Calculated properties

We ran rev-vdW-DF2 on an ordered monolayer of the phosphonic acid C12H27O3P (R-PO(OH)2 → RPO3H* + ½ H2, R = dodecyl) on bare Al(111) surface (4.15 × 10¹⁴ molecules/cm², 2 per cell) and found that its number of gauche defects in the chains is 0 per cell, its mean count of surface attachment bonds is 2 per molecule and its average O–Al bond length (molecule–surface) is 1.94 Å. When an O atom (bonded to 2 In and 2 Zn; 3.28 Å from the defect) at an O vacancy holding one H (charge +1; as H on metal; the missing O was bonded to 1 In and 2 Zn; nearest metals Zn at 1.9 Å, In at 1.9 Å, Zn at 2.4 Å, In at 3.4 Å and In at 3.5 Å) in a-In-Zn-O (cation ratio In:Zn = 2:1) is calculated with DFT-r2SCAN (remark: not checked against measurements; a learned potential made the glass; without the cell's charged background, about 0.2 eV higher per unit of positive charge; with the core hole its sign may differ), the O 1s BE shift (initial state only) vs. mean O BE of the defect-free film is -0.21 eV and the initial-state O 1s core-level binding energy shift relative to the same atom in the defect-free structure is 0.02 eV. We ran r2SCAN with semicore states on an O atom (bonded to 3 In and 1 Zn at 2.01 to 2.34 Å) in amorphous In-Ga-Zn-O (In:Ga:Zn = 10:1:1) (no defects, quench #5) (remark: such values missed their lab check; a learned potential made the glass) and found that its ¹⁷O C_Q is 2.61 MHz. We ran r2SCAN+rVV10//rev-vdW-DF2 on the elementary step Ni(CH$_2$CHCH$_2$)$_2$* + * → Ni(CH$_2$CHCH$_2$)* + CH$_2$CHCH$_2$* on Al-terminated NiAl(100) (remark: the same calculation in rev-vdW-DF2 missed its lab check) and found that its E$_a$ from the adsorbed reactant is 0.00 eV and its apparent activation energy relative to the gas-phase reactant is -3.99 eV. When adsorbed Rh cluster of size n = 3 on Si(111) whose top Si atoms each carry one H (lowest-energy structure found, surface reactions included) is calculated with r2SCAN+rVV10 (remark: this method missed its lab check; an atom lies within the surface; the lowest form lies wholly beneath the top layer; it reacts with the surface, and a lower structure may well be missing), the ΔE per atom relative to bulk metal is 0.53 eV. When the Al$_{Mo}$ defect in 3R-molybdenum disulphide is calculated with DD-RSH-CAM (remark: a charge may not be stable; this method missed its lab check), the (2-/3-) thermodynamic transition level below the conduction band edge is 0.14 eV. When the removal of one surface atom as IrO2(g) on O/Ir(111) with 15.7 O atoms nm⁻² adsorbed on the originally clean surface (in-plane supercell area: 0.76 nm2) is calculated with RPBE//r2SCAN+rVV10 (remark: not checked against measurements; a rebuilt layer, which a real surface needn't reach; an upper bound), the removal energy at the easiest site found, with any ligands taken from the surface is 2.06 eV. We ran harmonic transition-state theory on RPBE//rev-vdW-DF2 on the TiI4* → TiI3* + I* step on Al-terminated Al3Ti(110) at a C2H5 precoverage of 5.7 nm⁻² (surface cell area 1.4 nm²) (remark: the saddle has no imaginary mode on a rigid slab; the program warned about an electronic state; the layer rearranges into a higher form than its reference, and a lower one may exist; may be too fast, as any rise to the separated fragments isn't counted; the reactant is unbound in this method, so this means little) and found that its log₁₀ of the forward rate constant k$_f$ (s⁻¹) at 200 °C is -8.4, its log₁₀ of the forward rate constant k$_f$ (s⁻¹) at 300 °C is -4.8 and its log₁₀ of the forward rate constant k$_f$ (s⁻¹) at 400 °C is -2.2.